| formula | system | theory | remark | specific resistance [fΩ m²] | mean electron reflection probability [%] | Landauer conductance per area [×10¹⁵ S/m²] |
|---|---|---|---|---|---|---|
| Σ49 (853)[-111] symmetric tilt grain boundary in fcc Ir | - | LAK + Landauer transport | the same calculation in r2SCAN missed its lab check | 0.736 | 59.1 | 0.8041 |
| bcc W(110)/O/bcc W(110) junction with 45.8 O atoms per nm² | bottom layer named first, in-plane close-packed directions parallel | PBEsol + Landauer transport | the same calculation in r2SCAN missed its lab check on sharp joins of pure metals; an idealized interface; a lower structure may exist | 70.7 | 98.4 | 0.01392 |